Q: What does r2SCAN+rVV10 give for a shorted capacitor of polar (Pca21) ZrO2 (001) on Ti-ended TiN(111) and under Mo(110) (8 cation planes thick, rock-salt TiN and bcc Mo strained to fit the film, abrupt single-domain model, polarization counted from cubic fluorite) (remark: not checked against measurements)?
A: The lower principal strain of the bottom electrode to fit the film (positive if tensile) is 1.7 %, the higher principal strain of the bottom electrode to fit the film (positive if tensile) is 1.9 %, the lower principal strain of the top electrode to fit the film (positive if tensile) is 1.2 % and the higher principal strain of the top electrode to fit the film (positive if tensile) is 3.0 %.

Task: estimate the r2SCAN+rVV10 result for a shorted capacitor of wurtzite Al0.67Sc0.33N (0001) on Mo(110) and under W(110) (8 cation planes thick, ordered alloy with zigzag chains of the rarer cation, bcc Mo and bcc W strained to fit the film, abrupt single-domain model) (remark: not checked against measurements).
Answer: lower principal strain of the bottom electrode to fit the film (positive if tensile) -4.3 %, higher principal strain of the bottom electrode to fit the film (positive if tensile) 3.6 %, lower principal strain of the top electrode to fit the film (positive if tensile) -4.7 % and higher principal strain of the top electrode to fit the film (positive if tensile) 3.2 %